First-principles data

crystal, functional, γ_int [J m-2]
film of MgGa2 on AlGaAs2(001), DFT-r2SCAN, 0.54
"film of pentatitanium trisilicide on silicon(111), with Y segregated at the interface", DFT-r2SCAN, 0.65